Computed values

A Bi-for-Se substitution (4-fold site) in CaY2Se4 [P2/m] (1 in 16) was studied in HSE06, where its calculated widest gap in the density of states around E_F equals 0.687 eV, its calculated highest occupied to lowest unoccupied eigenvalue gap equals 0.687 eV, its net spin magnetisation per cell equals 1 μB and its largest local spin magnetic moment μ_spin equals 0.412 μB.